Simulation summary

* Ca2 O8 Pb3 in C2/m, pressure: 15 GPa: r2SCAN lattice constant a 11.02 Å, lattice constant b 6.433 Å, lattice constant c 5.370 Å, density 7.797 g/cm³, mean distance to the nearest neighbour 2.137 Å, shortest distance from Ca to its first shell of neighbours 2.236 Å
* BaCF in C2/m: r2SCAN lattice constant a 7.717 Å, lattice constant b 4.382 Å, lattice constant c 7.657 Å, density 4.334 g/cm³, mean distance to the nearest neighbour 2.186 Å, β of the conventional cell 94.80 °
* Ta3Mn3Ir3Al2Tl in Imm2, -2.25% biaxial strain in the (001) plane: r2SCAN lattice constant a 4.253 Å, lattice constant b 12.76 Å, lattice constant c 6.327 Å, density 14.92 g/cm³, mean distance to the nearest neighbour 2.591 Å, shortest distance from Al to its first shell of neighbours 2.591 Å
* B2 Co2 Fe1 Ni1 in Fmm2: r2SCAN lattice constant a 4.197 Å, lattice constant b 7.131 Å, lattice constant c 7.029 Å, density 8.021 g/cm³, mean distance to the nearest neighbour 2.124 Å, mean distance from Ni to its 15 nearest neighbours 2.467 Å
* Bi2 Br1 I1 Se2 in Pm, ε_[001] = +0.8%, uniaxial: HSE06+D3 lattice constant a 6.635 Å, lattice constant b 4.189 Å, lattice constant c 7.498 Å, density 6.238 g/cm³, mean distance to the nearest neighbour 2.899 Å, shortest distance from I to its first shell of neighbours 3.227 Å
* C1 Ge1 Si10 in P3m1, -3% (0001) biaxial strain: r2SCAN lattice constant a 3.639 Å, lattice constant c 18.68 Å, density 2.834 g/cm³, mean distance to the nearest neighbour 2.212 Å, shortest distance from C to its first shell of neighbours 1.913 Å, longest distance from C to its first shell of neighbours 1.913 Å
* As1 Cu1 S1 Si1 in R3m: r2SCAN lattice constant a 3.774 Å, lattice constant c 18.50 Å, density 4.336 g/cm³, mean distance to the nearest neighbour 2.219 Å
* NiAs-type TiSe in P63/mmc, -1% biaxial strain in the (11-20) plane: r2SCAN lattice constant a 3.410 Å, lattice constant c 6.679 Å, density 6.197 g/cm³, mean distance to the nearest neighbour 2.583 Å, shortest distance from Ti to its first shell of neighbours 2.583 Å, longest distance from Ti to its first shell of neighbours 2.593 Å; vs measured: unstrained TiSe (NiAs type (B8), P63/mmc): a = 3.56, c = 6.22 Å
* C1 Ge1 Si4 in Cm: r2SCAN lattice constant a 12.06 Å, lattice constant b 3.580 Å, lattice constant c 5.144 Å, density 3.250 g/cm³, mean distance to the nearest neighbour 2.088 Å, β of the conventional cell 115.0 °
* Be1 Cl4 Cu2 in I-42m, pressure: 8 GPa: HSE06 lattice constant a 4.973 Å, density 3.800 g/cm³, mean distance to the nearest neighbour 2.065 Å, shortest distance from Cl to its first shell of neighbours 1.989 Å, longest distance from Cl to its first shell of neighbours 2.257 Å, change in volume -17.84 %
* Ag2 Sr1 in C2/m: r2SCAN lattice constant a 9.539 Å, lattice constant b 7.726 Å, lattice constant c 4.817 Å, density 6.574 g/cm³, mean distance to the nearest neighbour 2.971 Å, mean distance from Sr to its 16 nearest neighbours 3.574 Å
* Ag2 Ba1 Se4 Si1 in I222: r2SCAN lattice constant a 6.996 Å, lattice constant b 7.308 Å, lattice constant c 8.285 Å, density 5.465 g/cm³, mean distance to the nearest neighbour 2.501 Å; vs measured: Ag2 Ba1 Se4 Si1 (tetragonal, I-42m): density 5.631 g/cm³ (calculated from X-ray cell)